Calculated properties

Compound  Case  Method  Remark  Shortest bond from adsorbate Zn to surface Ti [Å]  Shortest bond from adsorbate C to surface Ti [Å]  Shortest bond from adsorbate Zn to surface Si [Å]  Shortest bond from adsorbate H to surface Ti [Å]  Largest change in Zn-C bond length on adsorption [Å]  Largest change in C-H bond length on adsorption [Å]
ZnMe2 adsorbed on bare C54-TiSi2(001)  0.64 intact molecules per nm²  r2SCAN+rVV10  the thin slab distorts; the surface is metastable, as it has a lower form  2.77  2.55  2.43  2.14  0.117  0.021